wurtzite aluminum nitride [P6$_{3}$mc, hexagonal], Tc-for-Al substitution (Tc$_\text{Al}$), charge -2, spin 2, about Cs symmetry, nucleus: Al with 4 N at 1.81 to 1.90 Å, 3.24 Å from the atom with the most spin / PBEsol on HSE06 geometries / quadrupole coupling constant C$_{Q}$(²⁷Al) -4.89 MHz / spin-up minus spin-down electron count in the atom's Voronoi cell 0.018 electrons
θ-Al2O3 [C2/m], Ga on Al's site next to Mg on Al's site, charge 0, spin 1/2, on the Al site with 4 O at a mean 1.77 Å and the Al site with 6 O at a mean 1.93 Å, about C1 symmetry, nucleus: Al with 4 O at 1.73 to 1.82 Å, 1.82 Å from the atom with the most spin / r²SCAN on HSE06 geometries (remark: HSE06, which gave the structure, may spread the hole too far) / quadrupole coupling constant C$_{Q}$(²⁷Al) 8.51 MHz / spin-up minus spin-down electron count in the atom's Voronoi cell -0.004 electrons